First-principles data

* 4H-SiC (P6$_3$mc), complex formed by a B-on-Si substitution and a Cl-on-C substitution, 4H polytype, charge -1, spin 1/2, on the hexagonal site of C and the quasi-cubic site of Si, about C1 symmetry, nucleus: Si with 3 C at 1.83 to 1.84 Å and 1 Cl at 2.44 Å, with the most spin: r²SCAN on HSE06 geometries (remark: the isotropic part lacks core polarization) ²⁹Si a$_{iso}$ -124 MHz, A$_{dip}$(²⁹Si) (A∥ = A$_{iso}$ + 2A_dip) -40.5 MHz
* β-Si$_3$N$_4$, complex formed by a Hf-on-Si substitution and a P-on-Si substitution, charge 0, spin 1/2, about C1 symmetry, nucleus: Si with 4 N at 1.68 to 1.76 Å, 2.93 Å from the atom with the most spin: r²SCAN on HSE06 geometries (remark: this charge is never the stable one; the isotropic part lacks core polarization) ²⁹Si a$_{iso}$ -0.35 MHz, A$_{dip}$(²⁹Si) (A∥ = A$_{iso}$ + 2A_dip) -3.43 MHz
* Si, complex formed by a substitutional Pt dopant and a substitutional Se dopant, charge 0, spin 1, about C3v symmetry, nucleus: Si with 4 Si at 2.36 Å, 5.94 Å from the atom with the most spin, mean of 6 alike: r²SCAN on HSE06 geometries (remark: the ground state is unsure; sensitive to the k-mesh; rough, as it's sensitive to the k-mesh; the isotropic part lacks core polarization) ²⁹Si a$_{iso}$ -21.8 MHz, A$_{dip}$(²⁹Si) (A∥ = A$_{iso}$ + 2A_dip) -2.24 MHz
* hafnon (HfSiO$_4$), complex formed by a B-on-Si substitution and an O-site vacancy, charge 0, spin 1/2, about Cs symmetry, nucleus: Si with 4 O at 1.62 to 1.64 Å, 2.95 Å from the atom with the most spin: HSE06 (remark: the isotropic part lacks core polarization) ²⁹Si a$_{iso}$ -34.2 MHz, A$_{dip}$(²⁹Si) (A∥ = A$_{iso}$ + 2A_dip) -0.84 MHz
* Si$_2$N$_2$O (Cmc2$_1$), Ni-on-Si substitution, charge -2, spin 1, about C1 symmetry, nucleus: Si with 1 O at 1.57 Å and 3 N at 1.74 to 1.75 Å, 3.06 Å from the atom with the most spin: PBEsol on HSE06 geometries (remark: the isotropic part lacks core polarization) ²⁹Si a$_{iso}$ -11.0 MHz, A$_{dip}$(²⁹Si) (A∥ = A$_{iso}$ + 2A_dip) -1.00 MHz
* quartz (SiO$_2$) (P3$_2$21), complex formed by a Ga-on-Si substitution and a Sn-on-Si substitution, charge 0, spin 1/2, about C1 symmetry, nucleus: Si with 4 O at 1.60 to 1.62 Å, 3.79 Å from the atom with the most spin: HSE06 (remark: the isotropic part lacks core polarization) ²⁹Si a$_{iso}$ 3.13 MHz, A$_{dip}$(²⁹Si) (A∥ = A$_{iso}$ + 2A_dip) -0.38 MHz